{"formula": "orthorhombic ordered InP0.25Sb0.75", "sg": "#38", "xc": "PET-OMAD-S (machine-learned potential)", "formation enthalpy [eV per atom]": -0.07}
{"formula": "MoRuGe", "sg": "P-6m2", "xc": "PET-MAD-S 1.6 (machine-learned potential)", "volume [Å³/atom]": 14.6}
{"formula": "orthorhombic VMoIrRh", "sg": "#47", "xc": "MS-PBEl", "volume [Å³/atom]": 14.0}
{"formula": "tetragonal HfCuGeSi", "sg": "#129", "xc": "SevenNet-l3i5 (machine-learned potential)", "volume [Å³/atom]": 15.9}